First-principles data

CaNi12B6 (R-3m) | DFT-r2SCAN | absorptive part ε2 of the interband dielectric function averaged from 800 to 2500 nm: 42